First-principles data

Task: estimate the GGA-PBEsol result for the (10-10) surface of MgZr6Bi2 [P-62m] (13.5 Å film).
Answer: work function φ 3.66 eV

Q: What does HSE give for neutral interstitial N in platinum copper phosphide Pt5CuP [P4/mmm, tetragonal] (supercell of 28 atoms)?
A: The average DOS within approximately ±0.4 eV of the Fermi level is 0.407 states/eV per atom.

Task: estimate the LC-ωPBE result for F substituting for O (4-fold site) in CaCuPtO4 [Imma] (1 in 16) (remark: doubtful: the result may have an error that comes from the set-up or the analysis).
Answer: calculated maximum gap around the Fermi energy 1.239 eV and calculated energy of the lowest unoccupied state relative to the highest occupied state 0.000 eV

Q: What does DFT-LDA give for a neutral Mo-on-S antisite (site 2 of 2) in Mo2S2SeTe [R3m, rhombohedral] (24-atom cell, chemical potentials of the pure elements) (remark: doubtful: it includes the strain energy of another functional's geometry)?
A: The energy of formation is 5.42 eV.